Simulation summary

| crystal | functional | remark | result |
|---|---|---|---|
| O2 on S's site in free-standing monolayer 2H-MoS2 | HSE | a lower bound, as the guest's own compounds aren't counted; not checked against measurements | defect formation energy in the neutral charge state, Mo-rich limit, O$_{2}$ gas as the O reservoir -2.80 eV; defect formation energy in the neutral charge state, S-rich limit, O$_{2}$ gas as the O reservoir -1.34 eV |
| CH$_{3}$ substituting for Se in freestanding monolayer 2H-WSe$_{2}$ | rev-vdW-DF2 | the same atoms are lower as another defect; not checked against measurements | formation energy when neutral (from graphite, H2 gas and solid Se) 3.08 eV |